LDA gives Mg7S5Se2 in R-3m, no. 166 (under biaxial strain of -2.4% in the (0001) plane) a CBM effective mass of 0.31 m_e.
TASK gives C2Cl4N3P in Cmcm, no. 63 (P = 0.5 GPa) (remark: doubtful) a CBM effective mass of 6.16 m_e.